First-principles data

## Sr₂Ag₂PAs (P6̄m2, No. 187)
r²SCAN0 results
theoretical lowest direct band-gap energy E_dir: 1.566 eV

## TiV2 (I4/mmm)
GGA-PBEsol results
remark: doubtful
basal-plane ρ_e-ph at 300 K: 44.18 μΩ-cm
c-axis ρ_e-ph at 300 K: 72.92 μΩ-cm
electron-phonon coupling strength λ: 1.321
electron MFP at 300 K: 1.401 nm

## Y₃PS₂ (P3̄m1, No. 164)
LDA results
electronic density of states near the Fermi level (within about 0.2 eV): 0.381 states/eV per atom

## Mo₂CSi (Pmn2₁, No. 31)
GGA-PBEsol results
elastic-constant Debye temperature T_D: 565.5 K

## BaAg₃Ga (I4mm, No. 107)
PET-OMAD-S (machine-learned potential) results
modulus of rigidity (Hill average): 14.55 GPa
Young's modulus (Voigt–Reuss–Hill average): 40.17 GPa
elastic constant C11: 85.73 GPa
elastic constant C12: 27.87 GPa
elastic constant C13: 51.55 GPa
elastic constant C33: 74.30 GPa

## HfTiB₄ (P6/mmm, No. 191)
TM results
mean atomic volume: 9.1 A^3/atom

## Lu3CuO6 (P-1)
HSE results
formation energy from the elements: -2.85 eV per atom

## V₄MoC₄ (I4/m, No. 87)
HSE results
elastic constant C33: 638.9 GPa
elastic constant C44: 168.3 GPa
Poisson's ratio ν_H in the Hill approximation: 0.216
aggregate compressional wave velocity V_P: 8.795 km/s
polycrystalline shear wave velocity: 5.293 km/s
elastic-constant Debye temperature T_D: 814.9 K